r2SCAN, of the electrons alone, at long wavelengths run on B2P2O7F2 (space group P-3) finished: birefringence Δn = 0.099, index of refraction (n) = 1.536
r2SCANh, of the electrons alone, at long wavelengths run on LiGaAl3P3Se2 (space group Cmc21) finished: birefringence Δn = 0.162, index of refraction (n) = 2.478
r2SCAN0, of the electrons alone, at long wavelengths run on Al1 Cs1 O2 (space group #227) finished: birefringence Δn = 0.000, index of refraction (n) = 1.709
r2SCAN, of the electrons alone, at long wavelengths run on Na2 O5 Si2 (space group #4) finished: birefringence Δn = 0.013, index of refraction (n) = 1.516; vs experiment: Na2 O5 Si2 (orthorhombic, Pbcn): refractive index 1.5 (at 589 nm, lower of two listed indices)
HSE06, on the structure from r2SCAN+U, of the electrons alone, at long wavelengths run on Cu3V2O8 (space group P21/c) finished: birefringence Δn = 0.207, index of refraction (n) = 2.142
r2SCAN+U, of the electrons alone, at long wavelengths run on TiWO5 (space group I4) finished: birefringence Δn = 0.036, index of refraction (n) = 2.279
r2SCANh, of the electrons alone, at long wavelengths run on Cs3Hf3Ge3TaO16 (space group R3m) finished: birefringence Δn = 0.005, index of refraction (n) = 1.595
HSE06+D3, of the electrons alone, at long wavelengths run on Cu1 Ga1 P4 Si2 (space group #121) finished: birefringence Δn = 0.089, index of refraction (n) = 3.139
PBE0, of the electrons alone, at long wavelengths run on Hf2 O6 Th1 (space group #12) finished: birefringence Δn = 0.062, index of refraction (n) = 1.943
r2SCAN, of the electrons alone, at long wavelengths run on GeSi2O6 (space group P32) finished: birefringence Δn = 0.013, index of refraction (n) = 1.597
r2SCANh, of the electrons alone, at long wavelengths run on Cd2SnSiP4 (space group I-4) finished: birefringence Δn = 0.003, index of refraction (n) = 3.062
r2SCAN, of the electrons alone, at long wavelengths run on Ag1 In1 Sb2 Se4 Te2 Tl2 (space group #164) finished: birefringence Δn = 0.210, index of refraction (n) = 4.473